* an antiparallel bilayer of CdI2-type ZnBr2 on ZrSe2 in AbC BaC stacking, sites lettered from the bottom, anions in capitals, strained to a common lattice: rev-vdW-DF2 with spin-orbit coupling (remark: not checked against measurements) E_VBM(Γ) − E_vac (top side) -5.498 eV, projected weight of the highest-energy valence band state on layer 1 from the bottom 100 %, projected weight of the highest-energy valence band state on layer 2 from the bottom 0.00 %, E_CBM at M w.r.t. the vacuum above the top surface -5.287 eV, share of the CBM partial charge density in layer 1 from the bottom 99 %, share of the CBM partial charge density in layer 2 from the bottom 1 %